Simulation summary

Within HSE06 (relaxed in HSE06), Cl on O's site in amorphous InGaZnO4 (at an O site originally bonded to Ga at 1.82 Å, Zn at 2.01 Å, In at 2.11 Å) (remark: a learned potential made the glass; not checked against measurements; one site in one model) is found to have a Fermi level, counted upwards from the conduction band minimum, at which the ion takes two electrons and parts into a neutral O vacancy and a distant ion (charge +1) of 0.35 eV.

Within HSE, a substitutional fluorine impurity (F_O) in an amorphous oxide of Ga and Zn in the atomic ratio 1:1 (site-averaged value) (remark: a learned potential made the glass; not checked against measurements) is found to have a Fermi level, counted upwards from the conduction band minimum, at which the ion takes two electrons and parts into a neutral O vacancy and a distant ion (charge +1) of 0.05 eV.

a substitutional fluorine impurity (F_O) in an amorphous oxide of In and Zn in the atomic ratio 1:3 (on a fourfold-coordinated O site with Zn (1.92, 2.15 Å) and In (2.17, 2.43 Å) neighbors in the defect-free host) was studied in HISS (remark: a learned potential made the glass; not checked against measurements; one site in one model), where its Fermi level, counted upwards from the conduction band minimum, at which the ion takes two electrons and parts into a neutral O vacancy and a distant ion (charge +1) equals 0.57 eV.